With HSE06, we obtain for Sc2HfS4 [Cmmm] a density of states within about 0.2 eV of the Fermi level of 0.317 states/eV per atom, a shear modulus (Hill average) of 55.71 GPa, a Young's modulus (Hill average) of 135.8 GPa, a Poisson's ratio (Hill average) of 0.218, a longitudinal speed of sound in a polycrystal of 5.662 km/s and a transverse speed of sound in a polycrystal of 3.398 km/s.
Calculations on ordered Mg$_{0.5}$Hg$_{0.5}$S [Pmn2$_{1}$, orthorhombic] with PBEsol (remark: without LO-TO splitting) yield a top optical phonon of 343 cm-1.